First-principles data

## Mn5Si3-type Y<sub>5</sub>Si<sub>3</sub>
rSCAN results
D(E) averaged from about 0.4 eV below to about 0.4 eV above E<sub>F</sub>: 0.571 states/eV per atom

## In<sub>2</sub>BAs<sub>3</sub> in P3m1, point defect Ge<sub>B</sub>, (0001) biaxial strain ε<sub>∥</sub> = +3% (ordered-cell indexing), 1 of 4 sublattice sites
revPBE results
remark: doubtful: the cells may differ in a second way, such as a distortion that only some of them made, so their differences needn't come from the stated change
D(E) averaged from about 0.4 eV below to about 0.4 eV above E<sub>F</sub>: 0.131 states/eV per atom

## Ta<sub>4</sub>Zn<sub>5</sub> in I4/mmm, neutral point defect V<sub>Zn</sub> (14-fold site), supercell size: 27 atoms
DFT-PBE results
D(E) averaged from about 0.4 eV below to about 0.4 eV above E<sub>F</sub>: 0.555 states/eV per atom

## Hf2ZrTiN4 in P2/m, Sn substituting for Ti, 1 in 4
SCAN results
D(E) averaged from about 0.4 eV below to about 0.4 eV above E<sub>F</sub>: 0.358 states/eV per atom

## TiMoSi in Ima2, Ga substituting for Si, 1 in 8
r2SCAN+D3(BJ)-ATM results
D(E) averaged from about 0.4 eV below to about 0.4 eV above E<sub>F</sub>: 0.702 states/eV per atom

## ordered Sn<sub>0.25</sub>Ge<sub>0.625</sub>Si<sub>0.125</sub> in P3m1, point defect P<sub>Ge</sub> (site 1 of 5), doped with 20% phosphorus
AM05 results
D(E) averaged from about 0.4 eV below to about 0.4 eV above E<sub>F</sub>: 0.339 states/eV per atom

## rock salt tin monophosphide
DFT-PBE results
remark: doubtful
D(E) averaged from about 0.4 eV below to about 0.4 eV above E<sub>F</sub>: 0.330 states/eV per atom

## ordered MoGe<sub>1.25</sub>Si<sub>0.75</sub> in Pm, point defect As<sub>Ge</sub> (site 1 of 5), doped with 20% arsenic
rSCAN results
D(E) averaged from about 0.4 eV below to about 0.4 eV above E<sub>F</sub>: 0.195 states/eV per atom

## Cr<sub>3</sub>Ga in Pm-3n, point defect Hg<sub>Ga</sub>, doped with 12.5% mercury
DFT-PBEsol results
D(E) averaged from about 0.4 eV below to about 0.4 eV above E<sub>F</sub>: 0.711 states/eV per atom

## NbV<sub>4</sub>Si<sub>3</sub> in I4/mcm
DFT (LDA) results
D(E) averaged from about 0.4 eV below to about 0.4 eV above E<sub>F</sub>: 0.745 states/eV per atom

## Li2Ag4ZnGa in P4/mmm
DFT-PBE results
remark: doubtful: the k-mesh, or the interpolation on it, may be too coarse
D(E) averaged from about 0.4 eV below to about 0.4 eV above E<sub>F</sub>: 0.252 states/eV per atom

## PtAgCu2 in Pmm2, Mn substituting for Cu (next to 2 Ag, 6 Cu and 4 Pt), 25% Mn
DFT-PBEsol results
D(E) averaged from about 0.4 eV below to about 0.4 eV above E<sub>F</sub>: 0.399 states/eV per atom
near-E<sub>F</sub> spin polarization: -3.85 %
net spin magnetisation per cell: 4.154 μB
largest local spin magnetic moment μ<sub>spin</sub>: 3.672 μB

## LaBiPb<sub>2</sub> in P4/mmm
r2SCAN+SOC results
remark: doubtful
D(E) averaged from about 0.4 eV below to about 0.4 eV above E<sub>F</sub>: 0.545 states/eV per atom

## MgZrSb<sub>2</sub> in R-3m, point defect Sn<sub>Sb</sub>, 1-in-14 replacement
DFT-PBEsol results
D(E) averaged from about 0.4 eV below to about 0.4 eV above E<sub>F</sub>: 0.489 states/eV per atom

## Ag<sub>3</sub>Cu<sub>3</sub>Sn<sub>2</sub> in Pm, point defect In<sub>Sn</sub> (site 2 of 2), doped with 25% indium
AM05 results
remark: doubtful
D(E) averaged from about 0.4 eV below to about 0.4 eV above E<sub>F</sub>: 0.237 states/eV per atom

## ordered ZrTa<sub>0.5</sub>Nb<sub>0.5</sub>N<sub>2</sub> in Pmm2
DFT (r2SCAN) results
D(E) averaged from about 0.4 eV below to about 0.4 eV above E<sub>F</sub>: 0.331 states/eV per atom